crystal & case & theory & remark & areal density of contacts between hafnium in the film and molybdenum in the electrode [per nm²] & minimum d(Hf–Mo) across the interface (film Hf, electrode Mo) [angstrom] & mean contact distance between the film's hafnium and the electrode's molybdenum atoms [angstrom] \\
\hline
(001)-oriented polar orthorhombic Hf0.5Zr0.5O2 (space group Pca2_1) between short-circuited (110)-oriented molybdenum electrodes & 8 cation planes thick, ordered alloy, bcc Mo strained to fit the film, abrupt single-domain model, polarization counted from cubic fluorite, with Al in place of all the outermost cations and 1/2 O removed for each outermost cation at its top interface, polarized away from the top interface, at the interface that the polarization points toward & r2SCAN+rVV10 & not checked against measurements; the film reconstructed here & 13.9 & 2.83 & 3.29 \\